DFT results

* Mo4Ru3Ni3 [P3m1]: MS0 (remark: doubtful: it includes the strain energy of another functional's geometry) energy of formation 0.27 eV/atom
* Ga2AlAsSe3 [Cm]: LAK (remark: doubtful: it includes the strain energy of another functional's geometry) energy of formation -0.71 eV/atom
* GeSb2Te4 [I-4m2]: HSE06 (remark: doubtful: it includes the strain energy of another functional's geometry) energy of formation 0.01 eV/atom; vs expt.: GeSb2Te4 (phase not stated): formation enthalpy = -92 kJ/mol
* LaMnAl [Imma]: MACE-MPA-0 (machine-learned potential) energy of formation -0.18 eV/atom